| Crystal | Space group | Case | Method | Remark | Electron affinity (EA) [eV] | experiment |
|---|---|---|---|---|---|---|
| Au4N3F3 | C2 | (100) surface, 13.4 Å film | PBE | - | 5.8 | - |
| gallium aluminum arsenide GaAl2As3 | - | (100)-cut slab, ~10 Å thick ({110} of the parent cubic lattice), outermost As replaced by Sb | PBE | - | 4.3 | - |
| claudetite (As2O3) | P21/c | sheet, 1 layer | r2SCAN+rVV10 | - | 1.7 | - |
| MnBi2Se2Te2 | R-3m | sheet, 2 layers | PBE+D3(BJ) | - | 4.6 | - |
| ordered W0.5Mo0.5Se2 | Pmma, #51 | 2D sheet, 3-layer slab | PBE | - | 4.0 | - |
| PbO | P4/nmm | sheet, 3 layers | r2SCAN+rVV10 | - | 2.5 | - |
| AlBN2 | - | (11-20)-cut slab, ~7 Å thick | rev-vdW-DF2 | - | 2.7 | - |
| Sn3SSe5 | P31m, #157 | 2D sheet, 1 monolayer | r2SCAN+D3(BJ) | doubtful | 5.2 | - |
| Sn2GeSSe5 | - | 2D sheet | r2SCAN+rVV10 | doubtful | 5.5 | - |
| CdCl2 (cadmium chloride) | - | neutral Cl vacancy in a sheet, with +0.8% equibiaxial in-plane strain applied to a 36-atom cell | PBE+D4 | doubtful | 4.8 | - |
| GeSi2N4 | P21/m, #11 | (010)-oriented surface, slab thickness = 4.4 Å | HSE03 | - | 4.9 | - |
| ordered Sc0.5Al0.5N | P3m1, #156 | (11-20)-oriented surface, slab thickness = 10.0 Å | TPSS | - | 1.8 | - |
| β-silicon nitride | - | (0001)-oriented surface, slab thickness = 4.4 Å | PBE | - | 4.6 | Si3N4 (amorphous): electron affinity = 2 eV |
| thortveitite-type magnesium pyroarsenate | - | (110)-oriented surface, slab thickness = 5.2 Å | PBE | - | 4.5 | - |
| Mo2S2SeTe | Cm | sheet, 2 layers | PBE+D3(BJ) | doubtful | 3.4 | - |
| SiO2 (silica) | - | (100)-cut slab, thickness ~8 Å, S replacing the outermost O atoms | PBEsol | - | 3.7 | - |